Compound; Symmetry; Case; Method; Remark; Result
Mo(110) bearing 0.9 terrace F per nm²; -; etch step *MoF2 + *F → MoF3(g) (the Mo is an adatom, and takes F from the terrace), 1.12 nm² cell; r2SCAN+rVV10; not checked against measurements; activation barrier 0.84 eV
TiN(111), with a full layer of O in the places of the next N, and H on one O in three; -; reaction O-H* + WF6 → O-WF5* + HF, 0.93 nm² cell; RPBE//r2SCAN+rVV10; "r2SCAN+rVV10 missed its lab check on barriers; crowded by its periodic images; the adsorbed molecule is an ion"; activation barrier (from the adsorbed state) 1.35 eV
a shorted capacitor of wurtzite Al0.67Sc0.33N (0001) between Al-ended CoAl(001) electrodes; -; 8 cation planes thick, ordered alloy with zigzag chains of the rarer cation, CsCl-type CoAl strained to fit the film, abrupt single-domain model; RPBE on r2SCAN+rVV10 geometries; "the same calculation in HSE06 missed its lab check; sensitive to spin"; "electron barrier (interface that the polarization points away from) 0.54 eV; electron barrier (interface that the polarization points toward) 1.36 eV; hole barrier (interface that the polarization points away from) 2.50 eV; hole barrier (interface that the polarization points toward) 1.68 eV"
amorphous indium zinc oxide with an atomic In:Zn ratio of 2:1; -; "In atom (bonded to 6 O; 3.72 Å from the defect) at interstitial H (charge -1; as a hydroxyl; nearest metals In at 2.6 Å, Zn at 2.7 Å, In at 2.7 Å, In at 2.7 Å and Zn at 2.8 Å)"; r²SCAN; "such values missed their lab check, which had only other elements; a learned potential made the glass; it may ionize in a larger cell; metals trap two of the electrons, and in HSE06 such forms are almost never as stable as charge +1"; "quadrupole coupling C_Q of ¹¹⁵In 261 MHz; field-gradient asymmetry η 0.50"
Ta(NMe2)5 adsorbed on a free monolayer of MoS2, with one top S in 16 missing; -; coverage 0.72 per nm², intact; r2SCAN+rVV10; "not checked against measurements; the gap nearly closes, so it's sensitive to the cell and method"; adsorption energy (negative if bound) -0.89 eV
the gas-phase dissociative ionization e⁻ + WCl2(OH) → WCl2 + OH⁺ + 2 e⁻; -; -; PBE0-D3(BJ)//ωB97X-D3(BJ); "not checked against measurements; a ground state's spin is unsure"; thermochemical threshold energy at 0 K 17.71 eV
SiO2; P3_121, No. 152; α-quartz structure, in compression along [0001], other stresses relaxed; r²SCAN; -; "stiffness of the softest long-wavelength acoustic wave (at 10% compressive strain) 8.4 GPa; stiffness of the softest long-wavelength acoustic wave (at 12% compressive strain) 0.2 GPa"
In-Ga-Zn oxide (amorphous, 4:1:1 metal atomic ratio); -; "O atom (bonded to 3 In; 3.98 Å from the defect) at interstitial H (charge +1; as a hydroxyl; nearest metals In at 2.6 Å, In at 2.6 Å, In at 2.7 Å, In at 3.2 Å and In at 3.5 Å)"; HSE06 on r2SCAN geometries; "such values missed their lab check; a learned potential made the glass; the structure isn't a minimum in HSE06"; quadrupole coupling C_Q of ¹⁷O 5.20 MHz
NO adsorbed on Rh(111); -; -; rev-vdW-DF2; -; "shortest bond from adsorbate N to surface Rh 2.02 Å; N-O bond length within the adsorbate 1.21 Å"
reaction Ir(acac)(CO)* → Ir(acac)* + CO* on Ir(111); -; acac: acetylacetonate; rev-vdW-DF2; this method missed its lab check; activation barrier from the adsorbed reactant 0.33 eV
HfBe2; P6/mmm; r2SCAN structure; r2SCAN with spin–orbit coupling; the lattice has imaginary phonons at 295 K in one or more functionals; "product ρλ of resistivity and mean free path (constant mean free path, along a) 10.7 ×10⁻¹⁶ Ω m²; product ρλ of resistivity and mean free path (constant mean free path, along c) 7.00 ×10⁻¹⁶ Ω m²; product ρλ of resistivity and mean free path (constant mean free path, from the conductivity's mean over directions) 9.10 ×10⁻¹⁶ Ω m²"
VN; P-6m2, No. 187; vacancy-mediated migration of Co, on N's site, paired with a vacancy of N, rich limits set by the pure elements or spontaneous vacancies, ignoring other compounds; PBEsol on r2SCAN geometries; "the same calculation in r2SCAN missed its lab check; an upper bound; a lower path may be missing; diffusion in real samples may be far faster"; "activation energy of diffusion with equilibrium vacancies (V-rich) 3.50 eV; activation energy of diffusion with equilibrium vacancies (N-rich) 6.26 eV"